First-principles data

Formula  Theory  Valence-band edge of Ca5P3O12F above that of ZrO2 [eV]  Conduction-band edge of Ca5P3O12F above that of ZrO2 [eV]
P63/m Ca5P3O12F(11-20) on P42/nmc ZrO2(100)  r²SCAN+rVV10 with HSE06 band edges  -0.571  1.28